DFT results

Calculations on HfZrTiN3 (#44) ((001) in-plane biaxial strain of +0.75%) with PBEsol yield a lattice parameter a of 3.158 Å, a lattice parameter b of 4.473 Å, a lattice constant c of 9.354 Å, a volumetric mass density of 9.041 g/cm³, an average nearest-neighbour interatomic distance of 2.193 Å and a shortest Zr–neighbor distance in the first coordination shell of 2.236 Å. Calculations on Al4P3As (#160) with PBE yield a lattice parameter a of 3.932 Å, a lattice constant c of 38.53 Å, a volumetric mass density of 2.663 g/cm³, an average nearest-neighbour interatomic distance of 2.393 Å, a shortest Al–neighbor distance in the first coordination shell of 2.383 Å and a longest Al bond length in the first coordination shell of 2.474 Å. Calculations on CoNiZn2O4 (#12) with PBE+U yield a lattice parameter a of 19.95 Å, a lattice parameter b of 3.038 Å, a lattice constant c of 5.254 Å and a cell angle beta (conventional cell) of 95.10 deg. Calculations on Y2InP3 (P-6m2) with PBEsol yield a lattice parameter a of 3.900 Å, a lattice constant c of 10.02 Å, a volumetric mass density of 4.851 g/cm³ and an average nearest-neighbour interatomic distance of 2.794 Å. With PBEsol, we obtain for VPO5 (#12) a lattice parameter a of 8.893 Å, a lattice parameter b of 6.203 Å, a lattice constant c of 6.202 Å, a volumetric mass density of 3.249 g/cm³, an average nearest-neighbour interatomic distance of 1.551 Å and a cell angle beta (conventional cell) of 104.7 deg. Calculations on Gd5Ga6Al9 (#166) with PBE+U yield a lattice parameter a of 6.177 Å and a lattice constant c of 35.89 Å. With PBEsol, we obtain for Al2CS (#156) a lattice parameter a of 3.435 Å, a lattice constant c of 6.026 Å, a volumetric mass density of 2.644 g/cm³, an average nearest-neighbour interatomic distance of 2.036 Å, a shortest Al–neighbor distance in the first coordination shell of 1.909 Å and a longest Al bond length in the first coordination shell of 2.014 Å. With PBE, we obtain for a free-standing 2D crystal of Bi2Sb2Te3Se3 a lattice parameter a of 4.238 Å, a lattice parameter b of 7.332 Å, an average nearest-neighbour interatomic distance of 2.900 Å, a vertical distance between the top and bottom atoms of 7.675 Å, a shortest Sb–neighbor distance in the first coordination shell of 2.694 Å and a longest Sb bond length in the first coordination shell of 3.374 Å. Calculations on BaSrTiPbO6 (Pmm2) (+1.6% biaxial strain in the (001) plane) with r2SCAN yield a lattice parameter a of 5.831 Å, a lattice parameter b of 5.866 Å, a lattice constant c of 4.192 Å, a volumetric mass density of 6.670 g/cm³, an average nearest-neighbour interatomic distance of 2.122 Å and a shortest Ba–neighbor distance in the first coordination shell of 2.868 Å. With PBE, we obtain for GeSi2O6 (#21) (8 GPa) a lattice parameter a of 5.071 Å, a lattice parameter b of 8.751 Å, a lattice constant c of 5.655 Å, a volumetric mass density of 2.975 g/cm³, an average nearest-neighbour interatomic distance of 1.617 Å and a volumetric strain of -6.399 %. Calculations on FeF2 (P42/mnm) with PBEsol (remark: not the ground state; doubtful) yield a lattice parameter a of 4.997 Å. Measurements on it find a = 4.67, c = 3.3 Å (rutile type). With PBE, we obtain for B2NP (R3m) a lattice parameter a of 2.914 Å, a lattice constant c of 14.47 Å, a volumetric mass density of 3.118 g/cm³ and an average nearest-neighbour interatomic distance of 1.694 Å. Calculations on FeCoB2 (#26) ((001) in-plane biaxial strain of -1.2%) with PBEsol yield a lattice parameter a of 2.969 Å, a lattice parameter b of 3.862 Å, a lattice constant c of 5.267 Å, a volumetric mass density of 7.499 g/cm³, an average nearest-neighbour interatomic distance of 1.934 Å and a shortest Fe–neighbor distance in the first coordination shell of 2.061 Å. With PBEsol, we obtain for Si2CGe (P3m1) a lattice parameter a of 3.378 Å, a lattice constant c of 18.05 Å, a volumetric mass density of 3.933 g/cm³, an average nearest-neighbour interatomic distance of 2.052 Å, a shortest Si–neighbor distance in the first coordination shell of 1.893 Å and a longest Si bond length in the first coordination shell of 2.334 Å. Calculations on Li2CdMn3O8 (#166) ((11-20) in-plane biaxial strain of +3%) with PBE yield a lattice parameter a of 5.907 Å, a lattice constant c of 17.06 Å, a volumetric mass density of 4.139 g/cm³, an average nearest-neighbour interatomic distance of 1.930 Å, a shortest O–neighbor distance in the first coordination shell of 1.872 Å and a longest O bond length in the first coordination shell of 1.977 Å. With rev-vdW-DF2, we obtain for MoReSn2S8 (#25) a lattice parameter a of 3.320 Å, a lattice parameter b of 11.95 Å, a lattice constant c of 6.268 Å, a volumetric mass density of 5.182 g/cm³, an average nearest-neighbour interatomic distance of 2.445 Å and a shortest Re–neighbor distance in the first coordination shell of 2.388 Å. With r2SCAN+D3(BJ), we obtain for β-InI3 ((001) in-plane biaxial strain of +1.5%) a lattice parameter a of 10.02 Å, a lattice parameter b of 6.214 Å, a lattice constant c of 12.06 Å, a volumetric mass density of 4.602 g/cm³, an average nearest-neighbour interatomic distance of 2.719 Å and a shortest In–neighbor distance in the first coordination shell of 2.670 Å. In experiments on unstrained InI3 (monoclinic, P21/c), the density is 4.69 g/cm³ (298 K). With PBE+D3(BJ), we obtain for TaPt3S6Se2 (#10) ((100) in-plane biaxial strain of -2%) a lattice parameter a of 5.367 Å, a lattice parameter b of 3.491 Å, a lattice constant c of 11.96 Å, a volumetric mass density of 8.276 g/cm³, an average nearest-neighbour interatomic distance of 2.420 Å and a shortest Pt–neighbor distance in the first coordination shell of 2.368 Å. Calculations on Zn2SSe (#156) ((0001) in-plane biaxial strain of +2%) with PBEsol yield a lattice parameter a of 3.959 Å, a lattice constant c of 6.302 Å, a volumetric mass density of 4.695 g/cm³, an average nearest-neighbour interatomic distance of 2.369 Å, a shortest Zn–neighbor distance in the first coordination shell of 2.328 Å and a longest Zn bond length in the first coordination shell of 2.453 Å. With PBE, we obtain for SnGeSTe (#8) a lattice parameter a of 7.602 Å, a lattice parameter b of 4.187 Å, a lattice constant c of 7.190 Å, a volumetric mass density of 5.356 g/cm³, an average nearest-neighbour interatomic distance of 2.671 Å and a cell angle beta (conventional cell) of 108.0 deg. With PBEsol, we obtain for CdZn3Se2Te2 (#6) a lattice parameter a of 7.297 Å, a lattice parameter b of 4.220 Å, a lattice constant c of 7.327 Å, a volumetric mass density of 5.638 g/cm³, an average nearest-neighbour interatomic distance of 2.511 Å and a cell angle beta (conventional cell) of 109.6 deg. Calculations on In2AlAsSb2 (#44) with PBE yield a lattice parameter a of 4.471 Å, a lattice parameter b of 4.511 Å, a lattice constant c of 18.95 Å, a volumetric mass density of 4.996 g/cm³, an average nearest-neighbour interatomic distance of 2.706 Å and a shortest As–neighbor distance in the first coordination shell of 2.577 Å. With PBEsol, we obtain for Sn (P63/mmc) (-0.8% biaxial strain in the (11-20) plane) a lattice parameter a of 4.599 Å, a lattice constant c of 14.98 Å, a volumetric mass density of 5.708 g/cm³, an average nearest-neighbour interatomic distance of 2.812 Å, a shortest Sn–neighbor distance in the first coordination shell of 2.809 Å and a longest Sn bond length in the first coordination shell of 2.832 Å. Measurements on unstrained Sn (β (white, body-centred tetragonal), I41/amd) find a density of 7.29 g/cm³. With PBEsol, we obtain for GeSnSSe (#160) a lattice parameter a of 3.978 Å, a lattice constant c of 19.88 Å, a volumetric mass density of 5.530 g/cm³, an average nearest-neighbour interatomic distance of 2.729 Å, a shortest Ge–neighbor distance in the first coordination shell of 2.704 Å and a longest Ge bond length in the first coordination shell of 2.831 Å. With PBE, we obtain for InGaPSb (#25) ((001) in-plane biaxial strain of -1.6%) a lattice parameter a of 4.187 Å, a lattice parameter b of 4.251 Å, a lattice constant c of 6.207 Å, a volumetric mass density of 5.070 g/cm³, an average nearest-neighbour interatomic distance of 2.542 Å and a shortest Sb–neighbor distance in the first coordination shell of 2.644 Å. With PBE+U, we obtain for MgGd2Pd2 (P4/mbm) a lattice parameter a of 7.733 Å and a lattice constant c of 3.877 Å. Calculations on Li2MnFeO4 (#3) ((001) in-plane biaxial strain of -1%) with PBE yield a lattice parameter a of 2.855 Å, a lattice parameter b of 5.855 Å, a volumetric mass density of 4.313 g/cm³, an average nearest-neighbour interatomic distance of 1.985 Å, a shortest O–neighbor distance in the first coordination shell of 1.911 Å and a strain perpendicular to the (001) plane of 1.213 %. Calculations on GeSiO4 (#65) ((001) in-plane biaxial strain of +1.6%) with PBEsol yield a lattice parameter a of 6.159 Å, a lattice parameter b of 6.227 Å, a lattice constant c of 2.761 Å, a volumetric mass density of 5.166 g/cm³, an average nearest-neighbour interatomic distance of 1.819 Å and a shortest Si–neighbor distance in the first coordination shell of 1.795 Å. Calculations on GaAlAsSb (P3m1) with LDA yield a lattice parameter a of 4.127 Å, a lattice constant c of 6.815 Å, a volumetric mass density of 4.846 g/cm³ and an average nearest-neighbour interatomic distance of 2.490 Å. Calculations on TaW2Mo2C5 (#156) (ordered P3m1 structure with 7% unlike-atom pairs) with r2SCAN yield a lattice parameter a of 2.934 Å, a lattice constant c of 14.20 Å, a volumetric mass density of 12.56 g/cm³ and an average nearest-neighbour interatomic distance of 2.194 Å. Calculations on YGaN2 (#115) (+0.75% [001] uniaxial strain) with PBE yield a lattice parameter a of 3.490 Å, a lattice constant c of 4.919 Å, a volumetric mass density of 5.174 g/cm³, an average nearest-neighbour interatomic distance of 2.092 Å, a shortest Ga–neighbor distance in the first coordination shell of 2.045 Å and a longest Ga bond length in the first coordination shell of 2.045 Å. With LDA, we obtain for GaAl2P3 (#156) ((0001) in-plane biaxial strain of -0.8%) a lattice parameter a of 3.802 Å, a lattice constant c of 9.429 Å, a volumetric mass density of 3.047 g/cm³, an average nearest-neighbour interatomic distance of 2.335 Å, a shortest Al–neighbor distance in the first coordination shell of 2.336 Å and a longest Al bond length in the first coordination shell of 2.353 Å.